Computed values

## ordered CdS0.2Se0.2Te0.6 [R3m], ordered R3m structure with 7% unlike-atom pairs
r²SCAN results
energy relative to the R3m ordering with 14% unlike pairs: 0.039 meV atom⁻¹

## Ga2AlB2P5 [R3m], R3m order with 43% unlike pairs
GAM results
remark: doubtful: it includes the strain energy of another functional's geometry
energy relative to the R3m ordering with 14% unlike pairs: 13.38 meV atom⁻¹

## ordered In0.2Ga0.2Al0.6Sb [R3m], ordered R3m structure with 7% unlike-atom pairs
PET-MAD-S 1.6 (machine-learned potential) results
energy relative to the R3m ordering with 14% unlike pairs: -0.300 meV atom⁻¹